{"compound": "α-aluminum oxide", "system": "sulfur at the oxygen position (SO), net spin 1 μB at charge +3 and 0 μB at charge +2, in a metastable form at charge +3", "method": "HSE06", "remark": "one charge is never the lowest (negative U); such values missed their lab check", "luminescence band width at 0 K for capture of an electron by the defect with charge +3 [eV]": 0.81}
{"compound": "wurtzite AlN with oxygen substituted on 6.25% of anion sites and a compensating cation-vacancy concentration of 2.08% of cation sites", "system": "(0001) film at +2% biaxial strain, Al47N45O3 cell", "method": "LDA", "remark": "not checked against measurements", "a-axis lattice parameter [Å]": 3.151, "c lattice parameter [Å]": 4.866}
{"compound": "fluorinated wurtzite ZnO(10-10) with 11.9 F/nm²", "system": "reaction Zn(dmae)* + F* + Hdmae(g) → Zn(dmae)2* + HF(g) (dmae = 2-dimethylaminoethoxide) at a top Zn atom (originally bonded to 4 F and 1 O), 1.34 nm² cell", "method": "r2SCAN+rVV10", "remark": "not checked against measurements; the surface is metastable, as it has a lower form", "reaction energy of the ligand's uptake [eV]": -0.36}
{"compound": "the transition state in the aqueous cleavage of the Si-Cl bond of Si(OSiH3)(OH)2-Cl (a cluster model of SiO2 with leftover Cl) by water", "system": "3 further explicit waters, in pure water, direct path with no adduct; at this point: Si-O forms, Si-Cl breaks and H transfer", "method": "B3LYP-D4/C-PCM", "r(Si–Cl_leaving) [Å]": 2.163, "imaginary frequency (absolute value) [cm-1]": 164, "silicon–oxygen separation along the forming bond [Å]": 2.388, "angle θ between the incipient bond and the bond to the leaving group (LG) [deg]": 177}
{"compound": "α-cristobalite SiO2(101) surface with 4.9 single silanol groups per nm²", "system": "band of the bend of OH bonded to Si (mixed with the motion of the slab's own bonds; the higher in wavenumber of 2 such; 2 modes per cell) at the reacting site before the step O-H* + SiMe3Cl → O-SiMe2Cl* + CH4, 1.6 nm² cell", "method": "rev-vdW-DF2", "remark": "not checked against measurements", "out-of-plane IR intensity per cell [km/mol]": 27}
{"compound": "the gas-phase dissociation SbH2(SMe)⁻ → SbH2⁻ + SMe", "method": "ωB97M-V//ωB97X-D3(BJ)", "remark": "not checked against measurements", "dissociation energy (T = 0 K) [eV]": 1.30}
{"compound": "one Cr atom on a free-standing trigonal-prismatic (1H) TaS2 monolayer lacking one S atom in the upper face and the S atom directly beneath it", "method": "rev-vdW-DF2", "remark": "not checked against measurements", "out-of-plane migration barrier through the layer from the landing site [eV]": 1.93}
{"compound": "gas-phase dissociative ionization e⁻ + Hf(NEt2)4 → Hf(NEt2)3⁺ (rearranged) + NEt2 + 2 e⁻", "method": "B2GP-PLYP-D3(BJ)//ωB97X-D3(BJ)", "remark": "not checked against measurements", "0 K thermochemical threshold energy [eV]": 8.74}
{"compound": "InGaZnO4 (amorphous, quench rate = 3 K/ps)", "system": "O atom (bonded to 1 In, 2 Ga and 1 Zn at 1.82 to 2.40 Å), defect-free, quenched sample 2", "method": "LAK on r2SCAN geometries", "remark": "such values missed their lab check; a learned potential made the glass", "¹⁷O quadrupole coupling constant (C_Q) [MHz]": 3.53}
{"compound": "Si adatom on Si-terminated fluorite NiSi2(111)", "system": "ideal cut, lowest-energy termination", "method": "PBEsol", "remark": "the same calculation in r2SCAN missed its lab check on pure metals' adatoms; this ideal face wouldn't be stable in equilibrium", "migration barrier [eV]": 1.08}
{"compound": "initially bare Cu(111), after adding 9.1 Cl per nm²", "system": "one impact of a neutral 25 eV Ar atom, incident along the normal, aimed at a point 0.1 Å from the middle of the widest gap between the top atoms, on a line that passes 0.09 Å from Cu 0.5 Å below the top and 1.39 Å from Cu 2.5 Å below the top, slab at 0 K, depths below the host's highest atom, negative above it", "method": "r2SCAN molecular dynamics", "remark": "one trajectory, not a mean", "potential energy change at 1.2 fs [eV]": -0.06, "potential energy change at 7.1 fs [eV]": -0.03, "potential energy change at 13 fs [eV]": 0.17, "potential energy change at 19 fs [eV]": 1.17, "potential energy change at 25.5 fs [eV]": 12.18, "potential energy change at 28.3 fs [eV]": 16.40}
{"compound": "molybdenum disilicide", "space_group": "I4/mmm", "system": "sodium diffusing by the vacancy mechanism, on Si's site, paired with a vacancy of Si", "method": "optB86b-vdW on r2SCAN geometries", "remark": "not checked against measurements; may not be converged with the cell's size", "vacancy–solute binding energy, positive for attraction [eV]": -0.05}
{"compound": "amorphous Si3N4 with 4.3 NH2 and 4.3 NH per nm²", "system": "reaction N-H* + MoO2Cl2 → N-MoO2Cl* + HCl at a full inhibitor layer of benzoic acid (bound by PhCOOH + NH2* → C7H5O2* + NH3; 4.3 per nm²), less one molecule per cell,, 1.16 nm² cell, gas at 10 Pa", "method": "transition-state theory on rev-vdW-DF2//r2SCAN+rVV10", "remark": "not checked against measurements; an unconfirmed saddle; its edge-sharing tetrahedra may be unusually reactive; one patch of a glass that a learned potential made; the slab has a lower form; with estimated vibrations", "Arrhenius activation energy of the surface reaction starting from the adsorbed state at 400 °C [eV]": 1.05, "log10(k/s⁻¹) from the adsorbed state at 400 °C": 4.1, "log10 of the reverse rate constant in s⁻¹ at 400 °C": 11.0, "log10 of the reactive sticking coefficient at 400 °C": -9.5}
{"compound": "clean W(110) surface", "system": "MoCl5 adsorbed on a full inhibitor layer of trimethylamine (bound by NMe3 → C3H8N* + ½ H2; 3.4 per nm²), 1.48 nm² cell", "method": "transition-state theory on r2SCAN+rVV10", "remark": "not checked against measurements; with estimated vibrations", "molecular desorption activation energy from the local Arrhenius slope at 400 °C [eV]": 3.67, "log10 of the frequency factor for molecular desorption in s⁻¹ at 400 °C": 18.7, "log10 of the rate constant for non-dissociative desorption in s⁻¹ at 250 °C": -16.7, "log10 of the rate constant for non-dissociative desorption in s⁻¹ at 400 °C": -8.8, "log10 of the rate constant for non-dissociative desorption in s⁻¹ at 550 °C": -3.8}
{"compound": "gas-phase reaction Sc(tBu)Cl2 → ScCl2 + tBu", "method": "CCSD(T)//PBE0-D3(BJ)", "remark": "not checked against measurements", "bond dissociation energy at 298 K (as an enthalpy) [kJ mol⁻¹]": 267.8}
{"compound": "carbon", "space_group": "Fd-3m", "system": "substitutional scandium dopant (ScC), in its lowest form at each charge", "method": "r2SCAN", "(0/-) defect level above the top of the valence band [eV]": 1.61, "d(ET − EV)/dp, 0/-1 level [meV/GPa]": 4, "pressure derivative of the (0/-1) level depth below the conduction-band minimum [meV/GPa]": 1}